Simulation summary

## bare copper(111), reaction nPrCOOH → C4H7O2* + H* (by C-H scission; nPrCOOH = butanoic acid), 0.88 nm² supercell
r2SCAN+rVV10 results
remark: this method missed its lab check on barriers
activation barrier relative to the adsorbed state: 1.31 eV
apparent activation energy relative to the separated reactants: 0.49 eV

## amorphous Si₃N₄ with 4.3 NH₂ and 4.3 NH per 100 Å² of surface, reaction N-H* + AlHMe2 → N-AlMe2* + H2 (AlHMe2 = hydridodimethylaluminium), 1.16 nm² supercell
ωB97M-V//r2SCAN+rVV10 results
remark: r2SCAN+rVV10 missed its lab check on barriers; a higher saddle may lie on the way; its edge-sharing tetrahedra may be unusually reactive; one patch of a glass that a learned potential made; the slab has a lower form
activation barrier relative to the adsorbed state: 0.96 eV
apparent activation energy relative to the separated reactants: -0.92 eV

## (111) surface of silicon with every outermost atom terminated by a single hydrogen atom, etch step (*Si)3Si(OH) + H2O(g) + H2O(g) → (*Si)2Si(OH)2 + *SiH + H2O(g) (H2O breaking the Si-Si back bond, with a second H2O as the proton's relay), 1.15 nm² surface cell
RPBE//r2SCAN+rVV10 results
remark: r2SCAN+rVV10 missed its lab check on barriers
Ea (from the adsorbed state): 2.95 eV
ETS (relative to separated reactants): 2.59 eV
transition-state energy relative to the adsorbed products: 2.10 eV

## bare TiN(100), reaction [C2H3O2]* + Zr(NMe2)4 → NMe2* + [C2H3O2]Zr(NMe2)3* (Zr(NMe2)4 = tetrakis(dimethylamido)zirconium) at a full inhibitor layer of acetic acid (bound by AcOH → C2H3O2* + ½ H2; 5.6 per nm²), 1.78 nm² cell
r2SCAN+rVV10 results
remark: not checked against measurements; a higher saddle may lie on the way; an unconfirmed saddle; its electronic state is in doubt
activation barrier relative to the adsorbed state: 1.96 eV

## Ru(0001) with a terrace F coverage of 1.0 nm⁻², etch step *RuO2 + *F → RuO2F(g) (the Ru is an adatom, and takes F from the terrace), 1.01 nm² surface cell
r2SCAN+rVV10 results
remark: not checked against measurements; a higher saddle may lie on the way; a structure isn't fully relaxed
energy barrier: 0.48 eV
ETS − E_products(ads): 0.67 eV

## amorphous SiO₂ with a surface OH concentration of 4.1 per nm², reaction O-H* + O-Zr(NEtMe)3* → (O)2Zr(NEtMe)2* + HNEtMe (later ligand exchange; following O-H* + Zr(NEtMe)4 → O-Zr(NEtMe)3* + HNEtMe; the grafted Zr is bonded to one O of the surface), 1.45 nm² surface cell
RPBE//r2SCAN+rVV10 results
remark: r2SCAN+rVV10 missed its lab check on barriers; may be largely strain; one patch of a glass that a learned potential made
activation energy Ea: 0.27 eV
barrier for the back reaction of the adsorbed products: 0.62 eV
energetic span of the reaction path, desorption included (largest rise from any state to a later one): 0.27 eV

## AlN(0001) with 75% of the surface Al atoms bearing NH₂ and 25% bearing NH₃, reaction NH2* + aniline → NHPh* + NH3, 1.00 nm² supercell
r2SCAN+rVV10 results
remark: this method missed its lab check on barriers; a higher saddle may lie on the way; the polar slab has an unscreened field; the saddle may be that of another motion
activation barrier relative to the adsorbed state: 1.91 eV
apparent activation energy relative to the separated reactants: 1.25 eV

## fluorinated α-Al2O3(0001), with 15.3 F per nm², ligand transfer F* + GeCl4 → Cl* + GeFCl3, which hands Cl to a top Al atom (originally bonded to 3 O and 3 F), 1.37 nm² cell
r2SCAN+rVV10 results
remark: this method missed its lab check on barriers; a lower path may exist; a surface atom is also pulled from its site
Ea from the adsorbed state: 3.40 eV
ETS relative to the separated reactants: 3.10 eV
ETS − E_products(ads): 0.87 eV
effective barrier including desorption, defined as the largest rise from any state to a later state: 3.40 eV

## Cu₂O(100) surface bearing 5.6 bridging OH groups per nm², representing the native oxide of copper, reaction C5H7O2* + H2 → Hacac + H* at a full inhibitor layer of acetylacetone (enol) (bound by Hacac + OH* → C5H7O2* + H2O; 2.8 per nm²), 1.43 nm² supercell
HSE06-D3(BJ)//r2SCAN+rVV10 results
remark: r2SCAN+rVV10 missed its lab check on layers' densities and losses; a higher saddle may lie on the way
activation barrier relative to the adsorbed state: 1.00 eV
apparent activation energy relative to the separated reactants: 0.95 eV

## W native oxide, modeled as a-WO₃ with 4.1 OH/nm², reaction OH* + AcOH → OAc* + H2O (AcOH = acetic acid), 1.46 nm² supercell
HSE06-D3(BJ)//r2SCAN+rVV10 results
remark: r2SCAN+rVV10 missed its lab check on barriers; from a constrained structure, not a true saddle; one patch of a glass that a learned potential made
activation barrier relative to the adsorbed state: 1.08 eV
apparent activation energy relative to the separated reactants: 0.10 eV

## otherwise clean Ge(001)-2×1, reaction BH* → B* + H* (decomposition of an adsorbed fragment; the group's H moves to a surface Ge atom that is bonded to its site) bridging neighbouring atoms of two dimers in one row (Ge and Ge), 2.56 nm² cell
r2SCAN+rVV10 results
remark: this method missed its lab check on barriers; a higher saddle may lie on the way; other bonds change too; the surface rearranged as it relaxed
activation energy Ea: 1.97 eV
reverse activation energy: 1.16 eV

## amorphous HfO2 with 6.7 OH per nm², reaction O-H* + Hf(OtBu)4 → O-Hf(OtBu)3* + tBuOH (Hf(OtBu)4 = tetrakis(tert-butoxo)hafnium) at a full inhibitor layer of acetylacetone (enol) (bound by Hacac + OH* → C5H7O2* + H2O; 3.3 per nm²), 1.19 nm² cell
r2SCAN+rVV10 results
remark: not checked against measurements; crowded by its periodic images; from a constrained structure, not a true saddle; one patch of a glass that a learned potential made
activation barrier relative to the adsorbed state: 4.14 eV

## GaAs (110) surface, otherwise clean, reaction AsH2* → AsH* + H* (decomposition of an adsorbed fragment; the group's H moves to a surface As atom that is three or more bonds from its site, and its As atom bonds to a surface As atom that is three or more bonds from its site) at two bonded surface atoms (Ga-AsH2 and As-H), 1.35 nm² surface cell
HSE06-D3(BJ)//r2SCAN+rVV10 results
remark: r2SCAN+rVV10 missed its lab check on barriers; a lower path may exist
activation energy Ea: 1.71 eV
reverse activation energy: 0.07 eV

## Si₀.₅Ge₀.₅ (001) 2x1, clean, fully strained to Si, in-plane strain −2.0%, reaction BH3(g) → BH2* + H* (dissociative adsorption) at the two atoms of one dimer (bare Si and bare Si), 2.36 nm² surface cell
r2SCAN+rVV10 results
remark: this method missed its lab check on barriers; one random arrangement of the alloy
Ea from the adsorbed state: 0.09 eV
TS energy vs. separated reactants: -2.04 eV
reverse activation energy: 0.03 eV

## clean GaSb(110), reaction P (adatom) + Sb (top layer) → P (top layer) + Sb (adatom) (an adatom's exchange into the top layer), 1.58 nm² cell
rev-vdW-DF2//r2SCAN+rVV10 results
remark: not checked against measurements; a lower path may exist
activation energy Ea: 0.57 eV
reverse activation energy: 0.83 eV

## MgAl₂O₄ (amorphous), reaction Al-O + H2O → Al-OH + H-O of one molecule with one Al-O bond, at the bond with the lowest TS energy found
rev-vdW-DF2 on r2SCAN+rVV10 geometries results
remark: barely checked against measurements; a learned potential made the glass; probably about 0.2 eV too low, to judge by coupled cluster on molecules; the search is unsure in glasses with a metal; the molecule may have easier ways to react; includes the molecule's move from another atom, where it may react more easily
ETS − E(lowest state of the molecule beside the bond): 0.61 eV

## MgSiO₃ (amorphous), reaction Si-O + NH3 → Si-NH2 + H-O of one molecule with one Si-O bond, one representative bond, r = 1.61 Å, attacked atom Si (neighbors O ×4), leaving atom O (neighbors Si ×1, Mg ×3, angles to the bond 82°/99°/113°)
r2SCAN+rVV10 results
remark: barely checked against measurements; a learned potential made the glass; other bonds change too; probably about 0.2 eV too low, to judge by coupled cluster on molecules; the search is unsure in glasses with a metal; includes the molecule's move from another atom, where it may react more easily; the attacked bond doesn't fully break
ETS − E(lowest state of the molecule beside the bond): 1.61 eV

## a-SiCN:H with 39 at.% H (modeled as Si₃₆N₂₂C₂₈H₅₄), reaction Si-H + NH3 → Si-NH2 + H2 of one molecule with one Si-H bond, mean from a sample of 3 typical bonds
r2SCAN+rVV10 results
remark: barely checked against measurements; the glass is a bond-switching model; probably about 0.2 eV too low, to judge by coupled cluster on molecules
ETS − E(lowest state of the molecule beside the bond): 1.97 eV

## W(110) with a terrace I coverage of 3.5 nm⁻², etch step *WI3 + *I → WI4(g) (the W is an adatom, and takes I from the terrace), 1.13 nm² surface cell
RPBE//r2SCAN+rVV10 results
remark: not checked against measurements; other bonds change too
energy barrier: 0.24 eV
ETS − E_products(ads): 0.03 eV

## mixed-dimer (2×4) reconstruction of clean InP(001), reaction Al(CH3)3(g) → Al(CH3)2* + CH3* (dissociative adsorption; Al(CH3)2 goes to the P atom and CH3 to the In atom) at the two atoms of one dimer (bare In and bare P), 2.77 nm² surface cell
rev-vdW-DF2//r2SCAN+rVV10 results
remark: r2SCAN+rVV10 missed its lab check on barriers
Ea from the adsorbed state: 0.04 eV
TS energy vs. separated reactants: -0.85 eV
reverse activation energy: 0.04 eV

## bare GaN(10-10), etch step NF3(g) → 3 F (each on 1 Ga) + N (on 1 N), which frees N2 (NF3 breaking its N-F bond), 0.99 nm² cell
HSE06-D3(BJ)//r2SCAN+rVV10 results
remark: not checked against measurements
Ea (from the adsorbed state): 0.41 eV
ETS (relative to separated reactants): 0.09 eV
reverse activation energy: 8.15 eV
overall reaction barrier, taken as the greatest climb from any state to one after it: 0.41 eV

## bare Mo(110), reaction HexSH → C6H13* + S* + H* (in which further bonds part too; HexSH = hexanethiol), 1.12 nm² cell
RPBE//r2SCAN+rVV10 results
remark: r2SCAN+rVV10 missed its lab check on barriers; crowded by its periodic images
activation barrier relative to the adsorbed state: 1.03 eV
apparent activation energy relative to the separated reactants: 0.37 eV